Calculated properties

An O atom (bonded to 1 In and 2 Ga at 1.83 to 2.17 Å) in a-InGaZnO<sub>4</sub> (cooling rate 270 K/ps) (defect-free, quenched sample 6) was studied in LAK on r²SCAN geometries (remark: such values missed their lab check; a learned potential made the glass), where its ¹⁷O C_Q equals 4.14 MHz. Et2O adsorbed on α-cristobalite SiO2(101) with 4.9 single silanols per nm² (coverage 0.61 per nm², intact) was studied in r²SCAN+rVV10, where its total Bader charge summed over the adsorbate atoms, net of nuclear charge equals 0.05 e and its adsorption-induced change in vacuum level, ΔE<sub>vac</sub> equals -0.28 eV.